First-principles data

Within r2SCAN, a dangling bond of Ge3≡Ge• type near the Ge(001)/HfO₂ interface (0.7 Å into the Ge from interface 2, the lower (001) face of Ge against HfO2, total charge +1, reaction: Ge-H → bare Ge + H in a nearby bond) (remark: one path at one site in one model; an end point may not be fully relaxed; the path dips below its end; a carrier stays in the bands, so the reacting atoms have another charge; only H's modes are counted; not checked against measurements) is found to have a ZPE(TS) − ZPE(initial state), H isotope of -0.052 eV, a zero-point energy contribution to the forward reaction barrier for deuterium of -0.037 eV, a ZPVE correction to the reverse reaction barrier with H of -0.054 eV, a ZPVE correction to the reverse reaction barrier with D of -0.038 eV, a ZPE correction to ΔE_rxn with ordinary hydrogen (protium) of 0.002 eV and a ΔE_ZPE (reaction, D) of 0.002 eV. Within r2SCAN, a Si dangling bond (backed by two O and one Si) near the interface of SiO2 on Si(111) (1.4 Å into the amorphous SiO2 from interface 1, total charge -1, reaction: Si-H + H in a bond of the channel → bare Si + H2) (remark: one path at one site in one model; the bonds that change differ from those named; a lower spin state wasn't relaxed; only H's modes are counted; the same calculation in HSE06 missed its lab check) is found to have a ZPE(TS) − ZPE(initial state), H isotope of -0.114 eV, a zero-point energy contribution to the forward reaction barrier for deuterium of -0.081 eV, a ZPVE correction to the reverse reaction barrier with H of -0.028 eV, a ZPVE correction to the reverse reaction barrier with D of -0.020 eV, a ZPE correction to ΔE_rxn with ordinary hydrogen (protium) of -0.087 eV and a ΔE_ZPE (reaction, D) of -0.061 eV. a Si_3≡C• defect near the interface of SiO₂ on the polar faces of 4H-SiC (0.8 Å into the 4H-SiC from interface 2, the C face, (000-1), of 4H-SiC against SiO2, total charge 0, reaction: C-H → bare C + H in a nearby bond) was studied in r2SCAN (remark: one path at one site in one model; only H's modes are counted; the same calculation in HSE06 missed its lab check), where its ZPE(TS) − ZPE(initial state), H isotope equals -0.135 eV, its ZPVE correction to the reverse reaction barrier with H equals -0.133 eV, its ZPVE correction to the reverse reaction barrier with D equals -0.094 eV, its ZPE correction to ΔE_rxn with ordinary hydrogen (protium) equals -0.003 eV and its ΔE_ZPE (reaction, D) equals -0.002 eV.